First-principles data

We ran r²SCAN on Zr<sub>10</sub>Al<sub>3</sub>Sb<sub>3</sub> (P-62m) and found that its nearest neighbours (Zr–Zr) is 2.78 Å, its nearest neighbours (Zr–Al) is 2.86 Å and its nearest neighbours (Zr–Sb) is 2.90 Å.
We ran r2SCAN+rVV10 on C<sub>12</sub>H<sub>9</sub>ClMnN<sub>8</sub> (P-1) and found that its nearest neighbours (C–H) is 1.08 Å, its nearest neighbours (N–N) is 1.16 Å, its nearest neighbours (C–N) is 1.29 Å, its nearest neighbours (C–C) is 1.38 Å, its nearest neighbours (C–Cl) is 1.74 Å and its nearest neighbours (Mn–N) is 2.14 Å.
When Ba<sub>3</sub>In<sub>2</sub>Ga<sub>3</sub> (P6<sub>3</sub>/mmc) is calculated with r²SCAN, the nearest neighbours (Ga–Ga) is 2.54 Å, the nearest neighbours (In–Ga) is 2.81 Å, the nearest neighbours (Ba–Ba) is 3.47 Å and the nearest neighbours (Ba–Ga) is 3.65 Å.
When Hg<sub>4</sub>MnTe<sub>5</sub> (I-4) is calculated with r2SCAN+rVV10, the nearest neighbours (Mn–Te) is 2.71 Å and the nearest neighbours (Hg–Te) is 2.82 Å.
When La<sub>4</sub>AgAuN (Cmcm) is calculated with r²SCAN, the nearest neighbours (La–N) is 2.55 Å, the nearest neighbours (La–Au) is 2.93 Å and the nearest neighbours (La–Ag) is 2.96 Å.
We ran r2SCAN+rVV10 on ZnInGaTe3S (P1) and found that its nearest neighbours (Ga–S) is 2.31 Å, its nearest neighbours (Zn–S) is 2.35 Å, its nearest neighbours (In–S) is 2.52 Å and its nearest neighbours (Ga–Te) is 2.62 Å.
When Pd<sub>4</sub>Zn<sub>3</sub>Al (I4/mmm) is calculated with r²SCAN, the nearest neighbours (Pd–Al) is 2.62 Å and the nearest neighbours (Pd–Zn) is 2.62 Å.
When Rb3BaMn2F9 (P-3m1) is calculated with r2SCAN+U, the nearest neighbours (Mn–F) is 2.08 Å, the nearest neighbours (Ba–F) is 2.53 Å and the nearest neighbours (Rb–F) is 2.87 Å.
When BaCa<sub>4</sub>Rh (C2/c) is calculated with r²SCAN, the nearest neighbours (Ca–Rh) is 2.75 Å and the nearest neighbours (Ba–Ca) is 4.04 Å.
We ran r²SCAN on YZrGa (P4/nmm) and found that its nearest neighbours (Zr–Ga) is 2.95 Å and its nearest neighbours (Y–Ga) is 3.09 Å.
When Rb(H<sub>2</sub>S)(SH) (P-1) is calculated with r2SCAN+rVV10, the nearest neighbours (H–S) is 1.35 Å and the nearest neighbours (Rb–S) is 3.35 Å.
When Na<sub>3</sub>Li<sub>2</sub>RuO<sub>6</sub> (C2/m) is calculated with r²SCAN, the nearest neighbours (Ru–O) is 1.88 Å, the nearest neighbours (Li–O) is 2.10 Å and the nearest neighbours (Na–O) is 2.26 Å.
When TlPb<sub>2</sub>MnCl<sub>8</sub> (P2/m) is calculated with r2SCAN+U+rVV10, the nearest neighbours (Mn–Cl) is 2.55 Å, the nearest neighbours (Tl–Cl) is 2.79 Å and the nearest neighbours (Pb–Cl) is 2.85 Å.
When RbBr2Cl (R3m) is calculated with r2SCAN+rVV10, the nearest neighbours (Br–Cl) is 2.45 Å, the nearest neighbours (Br–Br) is 2.51 Å and the nearest neighbours (Rb–Cl) is 3.32 Å.
When La<sub>2</sub>Pd<sub>4</sub>Al<sub>3</sub> (Cmce) is calculated with r²SCAN, the nearest neighbours (Pd–Al) is 2.59 Å and the nearest neighbours (La–Pd) is 2.95 Å.
We ran r²SCAN on LaPd<sub>6</sub>Sn<sub>4</sub> (P-6m2) and found that its nearest neighbours (Pd–Sn) is 2.63 Å and its nearest neighbours (La–Sn) is 3.34 Å.
We ran r²SCAN on LiBa<sub>2</sub>Al(CN<sub>2</sub>)<sub>4</sub> (P2<sub>1</sub>2<sub>1</sub>2<sub>1</sub>) and found that its nearest neighbours (C–N) is 1.20 Å, its nearest neighbours (Al–N) is 1.84 Å, its nearest neighbours (Li–N) is 2.04 Å and its nearest neighbours (Ba–N) is 2.80 Å.
When Ta3Nb4Ni6 (R-3m) is calculated with r²SCAN, the nearest neighbours (Ni–Ni) is 2.41 Å, the nearest neighbours (Ta–Ni) is 2.54 Å and the nearest neighbours (Nb–Nb) is 2.57 Å.
We ran r²SCAN on KNa2NiO2 (I4/mmm) and found that its nearest neighbours (Ni–O) is 1.75 Å, its nearest neighbours (Na–O) is 2.37 Å and its nearest neighbours (K–O) is 2.79 Å.
When C8H14O6 (P21) is calculated with r2SCAN+rVV10, the nearest neighbours (H–O) is 0.97 Å, the nearest neighbours (C–H) is 1.09 Å and the nearest neighbours (C–O) is 1.39 Å.
We ran r²SCAN on La<sub>10</sub>NiSi<sub>5</sub> (Fmm2) and found that its nearest neighbours (Ni–Si) is 2.41 Å, its nearest neighbours (Si–Si) is 2.47 Å, its nearest neighbours (La–Ni) is 2.80 Å and its nearest neighbours (La–Si) is 3.12 Å.
When Sc<sub>2</sub>CuIn<sub>3</sub> (Pmm2) is calculated with r²SCAN, the nearest neighbours (Cu–In) is 2.58 Å, the nearest neighbours (In–In) is 2.82 Å, the nearest neighbours (Sc–In) is 3.01 Å and the nearest neighbours (Sc–Cu) is 3.02 Å.
We ran r2SCAN+U on Ra2Ce2O5 (Pbam) and found that its nearest neighbours (Ce–O) is 2.23 Å and its nearest neighbours (Ra–O) is 2.71 Å.
When TmLuCu2O2Se2 (P4mm) is calculated with r²SCAN, the nearest neighbours (Lu–O) is 2.19 Å, the nearest neighbours (Tm–O) is 2.19 Å and the nearest neighbours (Cu–Se) is 2.50 Å.
We ran r²SCAN on CaAu3Ge2 (C2/m) and found that its nearest neighbours (Au–Ge) is 2.50 Å and its nearest neighbours (Ca–Au) is 3.08 Å.
We ran r²SCAN on CuTi<sub>4</sub>Se<sub>8</sub> (F-43m) and found that its nearest neighbours (Cu–Se) is 2.35 Å and its nearest neighbours (Ti–Se) is 2.54 Å.
When Y<sub>5</sub>Zn<sub>4</sub>Ga (P4/mmm) is calculated with r²SCAN, the nearest neighbours (Y–Zn) is 3.07 Å and the nearest neighbours (Y–Ga) is 3.10 Å.
We ran r2SCAN+rVV10 on AgAlGeSe<sub>4</sub> (I-4) and found that its nearest neighbours (Ge–Se) is 2.37 Å, its nearest neighbours (Al–Se) is 2.40 Å and its nearest neighbours (Ag–Se) is 2.63 Å.
When K<sub>2</sub>Na<sub>2</sub>TeS (P4mm) is calculated with r2SCAN+rVV10, the nearest neighbours (Na–S) is 2.84 Å, the nearest neighbours (Na–Te) is 3.06 Å, the nearest neighbours (K–S) is 3.23 Å and the nearest neighbours (K–Te) is 3.41 Å.
When Hf<sub>3</sub>Ge (P4<sub>2</sub>/n) is calculated with r²SCAN, the nearest neighbours (Hf–Ge) is 2.75 Å.
When CdZnIn<sub>4</sub>O<sub>8</sub> (R3m) is calculated with r²SCAN, the nearest neighbours (Zn–O) is 2.09 Å, the nearest neighbours (In–O) is 2.10 Å and the nearest neighbours (Cd–O) is 2.16 Å.
We ran r²SCAN on LaMgCuAu (F-43m) and found that its nearest neighbours (La–Au) is 3.05 Å, its nearest neighbours (La–Cu) is 3.05 Å and its nearest neighbours (Mg–Cu) is 3.05 Å.